Formula; Space group; Case; Theory; Remark; Result
gaseous RhOI; -; name: iodooxorhodium; ωB97M-V//ωB97X-D3(BJ); "not checked against measurements; probably a little low, as the bonds to iodine come out too short"; "E(neutral) − E(anion) with both at the neutral equilibrium geometry 2.49 eV; E(neutral) − E(anion) at the anion's equilibrium geometry 3.33 eV"
amorphous TiO2 with 4.1 OH per nm²; -; reaction OH* + Hacac → acac* + H2O (Hacac = acetylacetone (enol)), 1.46 nm² cell; r2SCAN+rVV10; "not checked against measurements; one patch of a glass that a learned potential made"; "ΔE_rxn (separated reactants → adsorbed products) -1.36 eV; ΔE_rxn (separated reactants → separated products) -0.07 eV; net reaction energy with reactants and products at infinite separation and the surface annealed -0.50 eV; energy cost of desorbing the volatile by-product 1.30 eV"
TlCu2Te2; I4/mmm; r2SCAN structure; LAK + Boltzmann transport with a constant relaxation time; "the same calculation in r2SCAN missed its lab check on Hall coefficients for a constant mean free path; the mean Hall coefficient's sign depends on the scattering that is assumed; so anisotropic that a polycrystal's value can lie far from the mean"; "ordinary low-field Hall coefficient R_H for B ∥ a at 295 K (negative for electrons) -3.03 ×10⁻¹⁰ m³/C; low-field ordinary Hall coefficient R_H at 295 K for B ∥ c 2.61 ×10⁻¹⁰ m³/C; orientation-averaged normal Hall coefficient at 295 K (low field, negative for n-type conduction) -1.15 ×10⁻¹⁰ m³/C"
the reaction HCHO* → HCO* + H* on Ru(0001); -; -; harmonic transition-state theory on optB88-vdW//rev-vdW-DF2; the same calculation in rev-vdW-DF2 missed its lab check on barriers; "log10(k_1/s⁻¹), forward step, T = 200 °C 12.5; log10(k_1/s⁻¹), forward step, T = 300 °C 12.7; log10(k_1/s⁻¹), forward step, T = 400 °C 12.8; log10(k_rev/s⁻¹) at 300 °C, per site at unit coverages 8.5; log10 of the reactive sticking probability at 300 °C 0.0"
bare (111) face of copper; -; "reaction HfCl4 → HfCl3* + Cl* at a full inhibitor layer of butylamine (bound by BuNH2 → C4H10N* + ½ H2; 6.1 per nm²), 1.48 nm² surface unit cell, gas-phase pressure of 10 Pa"; transition-state theory on optB88-vdW//r2SCAN+rVV10; "not checked against measurements; an inhibitor lifts off the surface, over an unknown barrier; from a constrained structure, not a true saddle; includes a rearrangement of the surface; the inhibitors move aside, over an unknown barrier; with estimated vibrations"; "Arrhenius E_a of the reaction from the adsorbed state at 250 °C 0.62 eV; log10 of the rate constant from the adsorbed state in s⁻¹ at 250 °C 6.8; log10 of the forward rate per site in s⁻¹ at 250 °C, ignoring the reverse reaction -2.8"
boron nitride; F-43m; As(B) center, neutral point defects, number density 1·10²⁰ cm⁻³; r2SCAN + T-matrix and Boltzmann transport; this method missed its lab check; "κ_L (300 K, defect mass perturbation only) 353 W/(m K); LTC at room temperature with the defect modelled solely by changes in interatomic force constants 343 W/(m K)"
bare monoclinic HfO2(001); -; ordered monolayer of the sulfonic acid C4H10O3S (R-SO3H → RSO3* + H*, R = butyl, H* on a surface anion), 3.79 molecules per nm², 1 per cell; rev-vdW-DF2; "this kind of calculation missed its lab check; such tilts were far too large"; angle between the chain axis and the surface normal 40 degrees
titanium mononitride; Fm-3m; bound O–vacancy pair, with the vacancy on the Ti site,, 3 Ti and 4 N around the O atom, energy to form the vacancy counted, O2 gas as the O source, removed Ti placed in a pure Ti reservoir; r2SCAN+rVV10 on rescaled r2SCAN geometries; not checked against measurements; "dissolution energy neglecting zero-point vibrations 4.33 eV; energy of solution corrected for zero-point vibrations using r2SCAN frequencies 4.39 eV"